Simulation summary

transition-state theory on r²SCAN+rVV10 predicts that the reaction Ti-O + H2 → Ti-H + H-O of one molecule with one Ti-O bond in TiO2 with an amorphous structure (single 1.87 Å bond picked for low TS energy, attacked Ti 5-fold coordinated by O, leaving O 3-fold coordinated by Ti with its other bonds at 101° and 124° to this one) (remark: not checked against measurements; a learned potential made the glass; other bonds change too; the search is unsure in glasses with a metal; reducing the cations instead may be far more favourable; includes the molecule's move from another atom, where it may react more easily; the attacked bond doesn't fully break; no tunnelling or back reaction) has a log10 of the rate constant in s⁻¹ (once the molecule is beside the bond, 400 °C) of 10.4 and a log10 of the rate constant in s⁻¹ (once the molecule is beside the bond, 900 °C) of 11.5.

r2SCAN meta-GGA predicts that an O atom (bonded to 2 In and 2 Ga; 3.18 Å from the defect) at an O vacancy (charge +2; the missing O was bonded to 3 Ga; nearest metals Ga at 1.7 Å, Ga at 2.1 Å, Ga at 2.2 Å, Ga at 2.4 Å and Ga at 3.2 Å) in amorphous In-Ga oxide (In:Ga = 1:5) (remark: such values missed their lab check; a learned potential made the glass) has a quadrupole coupling C_Q of ¹⁷O of 1.96 MHz and a field-gradient asymmetry η of 0.68.

DFT (PBEsol) predicts that Al_5/α-Al2O3(0001) (clean surface) (no chemical reaction with the support) (remark: the same calculation in r2SCAN+rVV10 missed its lab check; the flat form isn't level) has an energy of the heaped or upright form less the flat-lying form of -0.14 eV.

r²SCAN+rVV10 gives an O atom (in C5H8O2; bonded to H and C) of reacted acetylacetone (enol) (turned into C6H11O2 (with CH3 from the slab, on Si)) on amorphous SiO2 with 4.1 Si-CH3 per nm² (coverage 0.69 per nm²) (remark: one small patch, and a learned potential made the glass; other products may be lower) a bond length O-H of 0.97 Å, a bond length O-C of 1.40 Å and a height above the adsorbate-free surface's top heavy atom of 2.7 Å.

optB86b-vdW predicts that 3R-stacked bilayer WS2 (AbA BcB) (biaxially strained by +2%, stacking written from the bottom layer up, anion sites capitalized) (remark: not checked against measurements) has a valence band maximum relative to the vacuum above of -5.426 eV and a conduction band minimum relative to the vacuum above of -4.413 eV.

r²SCAN+rVV10 predicts that a surface P atom (bonded to 3 In, and to Ga of the adsorbate; 0.3 Å below the adsorbate-free surface's top heavy atom) beside reacted GaMe3 (split into C2H6Ga (on P) and CH3 (on In)) on bare InP(110) surface (adsorbate coverage of 0.68 per nm²) (remark: other products may be lower) has a shortest bond length P-In of 2.53 Å, a longest bond length P-In of 2.67 Å and a bond length P-Ga (to the adsorbate) of 2.31 Å.

BEEF-vdW on rev-vdW-DF2 geometries predicts that an ordered monolayer of the thiol C2H6S (R-SH → RS* + ½ H2, R = ethyl) on (111) face of bare gold (remark: not checked against measurements; without the metal adatoms that real thiolates bind; without the herringbone reconstruction; a small difference, which magnifies errors) has a reaction energy per added molecule (on going from 3.92 to 4.58 per nm², negative if favourable) of -0.3 eV and a reaction energy per added molecule (on going from 4.58 to 5.49 per nm², negative if favourable) of 0.9 eV.

r²SCAN-D4//PBE0-D3(BJ) gives the gas-phase reaction AsH2(NiPr2) → AsH2(NHiPr) + propene (remark: not checked against measurements) an activation enthalpy at 298 K (one step) of 245.1 kJ/mol.

rev-vdW-DF2 gives an adlayer of CH3O on Si-terminated Mo3Si(110) (1.35 nm² cell) (remark: not checked against measurements) a mean formation energy per adsorbate (0.7 per nm², against CH4(g), H2O(g) and H2(g)) of 0.21 eV, a mean formation energy per adsorbate (3.0 per nm², against CH4(g), H2O(g) and H2(g)) of 0.23 eV, a mean formation energy per adsorbate (5.9 per nm², against CH4(g), H2O(g) and H2(g)) of 0.22 eV, a mean formation energy per adsorbate (7.4 per nm², against CH4(g), H2O(g) and H2(g)) of 0.23 eV, a mean formation energy per adsorbate (8.9 per nm², against CH4(g), H2O(g) and H2(g)) of 0.36 eV and a mean formation energy per adsorbate (9.6 per nm², against CH4(g), H2O(g) and H2(g)) of 0.47 eV.

HSE06 hybrid DFT gives N_O in monoclinic hafnium dioxide (space group P21/c) (O site with Hf coordination number 3 and average bond distance 2.08 Å, supercell moment 1 μB for charge +4, 0 μB for charge +3, metastable atomic arrangement for charge +3) (remark: it has rearranged away from the named sites; one charge is never the lowest (negative U); such values missed their lab check) an emission width at 0 K (electron capture at charge +4) of 0.51 eV.

rev-vdW-DF2 gives SiHN(CH3)2 on Si-terminated HfSi(210) (b < c < a setting) (remark: this method missed its lab check) a formation energy (against CH4(g), NH3(g), SiH4(g) and H2(g)) of 0.12 eV.

PBEsol ΔSCF on HSE06 geometries gives an N atom (bonded to 1 H at 1.01 Å and 3 Ga at 1.95 to 1.96 Å; bonded to the added H; 3.5 Å into the GaN from the interface at the N face (000-1) of GaN) at interstitial H (charge +1; 2.5 Å into the GaN from the interface at the N face (000-1) of GaN) in a stack of GaN/SiO2 heterostructure formed on the polar surfaces of GaN (remark: atoms' shifts narrowly missed their lab check; one small model of the interface) a core-level N 1s binding-energy shift (relative to the same atom without the defect) of 1.05 eV, an initial-state part of the N 1s shift (relative to the same atom without the defect) of 0.59 eV and a final-state (screening) part of the N 1s shift (relative to the same atom without the defect) of 0.46 eV.

PBE0-D3(BJ) predicts that the gas-phase reaction ZrCl(OMe)3 → Zr(OMe)3 + Cl has a Zr-Cl distance to the leaving ligand in the reactant of 2.393 Å, a total Wiberg-Mayer bond order to the leaving ligand of 0.84, a relaxed force constant of the bond that breaks of 197 N/m, a Bader charge on the leaving ligand in the reactant of -0.70 e and an electronic dissociation energy to unrelaxed fragments of 529 kJ/mol.

harmonic transition-state theory on optB88-vdW//rev-vdW-DF2 gives Ti(CH2)Cl3 dissociation into TiCl3 and CH2 on the Al-terminated (110) surface of γ-TiAl (remark: the same calculation in rev-vdW-DF2 missed its lab check on barriers; the saddle has no imaginary mode on a rigid slab) a log10 of the forward rate constant in s⁻¹ (200 °C) of 10.4, a log10 of the forward rate constant in s⁻¹ (300 °C) of 10.9, a log10 of the forward rate constant in s⁻¹ (400 °C) of 11.2 and a log10 of the backward rate constant in s⁻¹ (300 °C, per site at unit coverages) of 8.4.

r²SCAN+rVV10+SOC gives Ge on B's site beside a vacancy of N in free-standing monolayer h-BN (remark: such values missed their lab check) a transition level above valence band (+2/+1) of -1.57 eV, a transition level relative to the vacuum level (+2/+1) of -7.61 eV, a transition level above valence band (+1/0) of 0.35 eV, a transition level relative to the vacuum level (+1/0) of -5.69 eV, a transition level above valence band (0/-1) of 4.25 eV and a transition level relative to the vacuum level (0/-1) of -1.79 eV.

DFT-LDA gives O-deficient t-HfO2 (P42/nmc) with 1.56% of O sites vacant and uncompensated (lattice-matched to the (111) plane of the polar phase at +2% biaxial strain, in its own lowest-energy orientation, Hf32O63 supercell) (remark: the same calculation in r2SCAN+rVV10 missed its lab check; the tetragonal cell is distorted, and is tetragonal only on average) an energy relative to the polar Pca21 film of 44.1 meV per formula unit.

optB88-vdW//rev-vdW-DF2 gives Pt(111) with adsorbed CH2CO (remark: the same calculation in rev-vdW-DF2 missed its lab check) an adsorption energy (negative if bound) of -1.83 eV and a formation energy (against CH4(g), H2O(g) and H2(g)) of 1.95 eV.

RPBE predicts that MeSH adsorbed on bare NiSi(010), in the setting Pnma, whose b is the shortest axis (coverage 0.89 per nm², reacted: split into CH3S (on Si) and H (on Si), 1 S-H bond opened) (remark: not checked against measurements; the thin slab distorts; the surface is metastable, as it has a lower form; other products may be lower) has a reactive adsorption energy from the gas (negative if exothermic) of -1.28 eV.

LAK on r²SCAN geometries predicts that hexagonal GaN (P63mc) in which Be substitutes for 2.08% of the Ga (dopant concentration 9.2×10²⁰ cm⁻³) (without spin-orbit coupling, periodic arrangement of neutral dopant atoms, undoped bulk r2SCAN cell dimensions) (remark: not checked against measurements) has a shift of the valence band edge on doping (aligned at the host's cores) of 0.061 eV, a spectral weight kept by the valence band edge of 97 %, a share of the valence band edge on Be of 0.4 %, a shift of the conduction band edge on doping (aligned at the host's cores) of 0.064 eV, a spectral weight kept by the conduction band edge of 100 % and a share of the conduction band edge on Be of 0.3 %.

r²SCAN ΔSCF on r²SCAN+rVV10 geometries gives a C atom (in C2H6Ga; bonded to 3 H and Ga; one of 2 alike) of the adsorbed product of the step GaMe3 → GaMe2* + Me* on clean (0001) surface of ruthenium (adsorbate coverage of 0.99 per nm²) (remark: its lab check passed, but had no case like this; the product may have lower forms) a core-level C 1s binding energy (from the Fermi level, calibrated to one measured line) of 283.04 eV.

transition-state theory on rev-vdW-DF2//r²SCAN+rVV10 gives the reaction [C4H9S]* + Hf(OtBu)4 → OtBu* + [C4H9S]Hf(OtBu)3* (Hf(OtBu)4 = tetrakis(tert-butoxo)hafnium) at a full inhibitor layer of butanethiol (bound by BuSH → C4H9S* + ½ H2; 6.1 per nm²), less one molecule per cell, on bare copper(111) (at a gas pressure of 10 Pa, in a 1.48 nm² simulation cell) (remark: not checked against measurements; a higher saddle may lie on the way; a product has no bond to the surface, and might desorb; a surface atom is drawn up, over an unknown barrier; an inhibitor lifts off the surface, over an unknown barrier; an unconfirmed saddle; the product can fall back, so it assumes a further step that takes 1 s; the separated products may be too high; with estimated vibrations) a log10 of the net rate per site in s⁻¹, ignoring competing reactions (150 °C) of -38.5, a log10 of the net rate per site in s⁻¹, ignoring competing reactions (250 °C) of -34.7 and a log10 of the net rate per site in s⁻¹, ignoring competing reactions (350 °C) of -32.1.

r2SCAN meta-GGA gives In_Si in GeSi3 (space group P-4m2) (at the 2g position of the ordered alloy, a site surrounded by 2 Si and 2 Ge atoms at 2.38 Å on average) (remark: may be far off, from a poor partition) a Bader charge of the In atom (defect charge 0) of 0.36 e and a Bader charge of the In atom (defect charge -1) of 0.34 e.

LAK on r²SCAN geometries gives an O atom (bonded to 2 In and 2 Zn; 3.64 Å from the defect) at interstitial H (charge +1; as a hydroxyl; nearest metals Zn at 2.5 Å, In at 2.6 Å, Ga at 2.6 Å, In at 3.3 Å and Ga at 3.4 Å) in amorphous multicomponent oxide with In, Ga and Zn cations in a mole ratio of 4:2:3 (remark: such values missed their lab check; a learned potential made the glass; includes a lasting rearrangement of the glass) a quadrupole coupling C_Q of ¹⁷O of -2.43 MHz.

r2SCAN meta-GGA gives B_i in cubic cadmium(II) sulfide (space group F-43m) a Bader charge of the B atom (defect charge +3) of 1.74 e, a Bader charge of the B atom (defect charge +1) of 0.82 e and a Bader charge of the B atom (defect charge 0) of 0.52 e.